DFT results

Q: What does r²SCAN give for Ta2Nb5W (I4/mmm)?
A: The unscreened plasma energy of the conduction electrons is 7.63 eV, the lowest principal unscreened plasma frequency is 6.88 eV, the lowest plasmon energy ħω_pl is 11.51 eV, the −Re(ε)/Im(ε) at a wavelength of 633 nm is 0.04, the percentage of solar radiation absorbed by an opaque slab is 32 % and the visible transmittance T_vis at a film thickness of 10 nm is 23 %.

Task: estimate the r²SCAN result for Mg6IrCu5 (Cmmm).
Answer: color coordinate L* 89, a* coordinate in CIELAB color space 0.00, b* (CIELAB color) 4 and chroma in the CIE L*a*b* colour space 4

Task: estimate the r2SCAN shifted to the HSE06 gap result for Ba3FeN3 (P63/m).
Answer: ordinary refractive index at 589 nm 2.25 and n (E ∥ c, λ = 589 nm) 2.42

Q: What does r2SCAN+rVV10 give for La4GaSeS2 (P2/m)?
A: The unscreened plasma energy of the conduction electrons is 2.84 eV, the lowest principal unscreened plasma frequency is 2.61 eV, the lowest plasmon energy ħω_pl is 11.52 eV, the −Re(ε)/Im(ε) at a wavelength of 633 nm is 0.25, the percentage of solar radiation absorbed by an opaque slab is 55 % and the visible transmittance T_vis at a film thickness of 10 nm is 58 %.

Q: What does r²SCAN give for Mg2PSe (Cmmm)?
A: The conduction-band effective mass is 0.31 m0.

Task: estimate the r²SCAN result for Cu2Ag3In4 (C2/m).
Answer: imaginary part of the interband dielectric function at 0.5 eV 80, imaginary part of the interband dielectric function at 0.75 eV 59, imaginary part of the interband dielectric function at 1 eV 50, imaginary part of the interband dielectric function at 1.25 eV 39, imaginary part of the interband dielectric function at 1.5 eV 29 and imaginary part of the interband dielectric function at 2 eV 17

Task: estimate the r²SCAN result for Heusler Ni2ZrAl.
Answer: elastic modulus c11 229 GPa, elastic modulus c12 131 GPa and elastic modulus c44 29.1 GPa

Task: estimate the r²SCAN result for Pr2Ti2O7 (praseodymium titanate) (P21).
Answer: energy separation between the two highest valence bands 0.01 eV

Q: What does r²SCAN give for ordered Ba0.1Sr0.6Ca0.3 (P-1)?
A: The heat of formation is 0.02 eV atom⁻¹.

Task: estimate the r²SCAN result for Zr4CuAl (P4/mcc).
Answer: average net Bader charge per Zr atom 0.66 e, average net Bader charge per Cu atom -1.37 e and average net Bader charge per Al atom -1.24 e

Q: What does r2SCAN+U+rVV10 give for TlCdVBr6 (C2)?
A: The splitting between the top valence band and the next same-spin band is 0.01 eV.

Q: What does r2SCAN+U give for AcCuPuO6 (C2)?
A: The plutonium 6d occupation number per atom is 1.6, the mean energy of the filled plutonium 6d states measured from the valence band edge is -3.75 eV, the plutonium 5f occupation number per atom is 4.7, the mean energy of the filled plutonium 5f states measured from the valence band edge is -1.99 eV, the oxygen 2p occupation number per atom is 4.6 and the mean energy of the filled oxygen 2p states measured from the valence band edge is -2.44 eV.

Task: estimate the r²SCAN result for Li3Cr2TiS6 (C2/m).
Answer: conduction-band effective mass 1.70 m0

Q: What does r²SCAN give for Au6InO8Cl (Fm-3m)?
A: The intraband plasma frequency is 2.01 eV, the root-mean-square Fermi velocity is 2.35 ×10⁵ m/s and the resistivity–mean free path product (ρλ) is 29.9 ×10⁻¹⁶ Ω m².

Q: What does r²SCAN give for Ir-193 Mossbauer data on Mg8RuIr2 (Immm)?
A: The δ(Ir) relative to metallic Ir is 1.10 mm/s.

Q: What does r2SCAN+rVV10 shifted to the HSE06 gap give for SrYAgTe2Se (Cmcm)?
A: The long-wavelength refractive index is 2.78, the optical permittivity ε_opt is 7.75, the n(589 nm) is 3.21, the optical anisotropy Δn in the long-wavelength limit is 0.079, the 589 nm birefringence is 0.278 and the direct absorption onset at α = 1 μm⁻¹ is 2.04 eV.